{"compound": "Ru(0001) on TaB(111) (CrB structure)", "method": "r2SCAN+rVV10", "work of separation (WoS) [J/m²]": 5.37, "metal–substrate work of adhesion Wa (not exceeding 2σ_metal) [J/m²]": 5.37, "θc [degrees]": 49, "interfacial spacing d [Å]": 1.79}
{"compound": "AlInN2(010) [wurtzite (10-10)] on AgScO2(0001)", "method": "r2SCAN+rVV10", "work of interfacial separation [J/m²]": 2.25, "d_min (film–substrate) [Å]": 2.12, "interface dipole [eV]": 1.06}
{"compound": "I4/mcm Zr2Ni(110) on Fm-3m ThO2(111)", "method": "r2SCAN+rVV10", "d_min (film–substrate) [Å]": 2.16, "interface dipole [eV]": 1.10}
{"compound": "GaN/amorphous Zr0.9Ta0.1O2.05 interface", "method": "r2SCAN with hybrid band edges", "remark": "a learned potential made the glass", "hole barrier from the semiconductor into the insulator [eV]": 1.016}
{"compound": "Mo(110) on AgAlTe2(110)", "method": "r2SCAN+rVV10", "remark": "this method failed a lab check: work of separation", "work of interfacial separation [J/m²]": 1.91}
{"compound": "Co(0001) bonded to Li-terminated LiAlO2(101) (γ-LiAlO2 type)", "method": "r2SCAN+rVV10", "remark": "this method failed a lab check: a work of adhesion's change between two substrates", "work of separation (WoS) [J/m²]": 0.75, "metal–substrate work of adhesion Wa (not exceeding 2σ_metal) [J/m²]": 0.75, "θc [degrees]": 135}
{"compound": "BeTe(110) on top of AgInS2(110), lattice match 2", "method": "HSE06 hybrid DFT", "remark": "this method missed its lab check", "hole barrier from the film into the substrate [eV]": 0.38, "electron barrier from the substrate into the film [eV]": 1.30}
{"compound": "a-SiO2/largely crystalline HfO2 with a layer of (Ac,Zr)Ox, Ac:Zr = 50:50", "method": "r2SCAN with HSE06's opening", "remark": "a learned potential made the glass", "theoretical band gap of the slab [eV]": 4.948}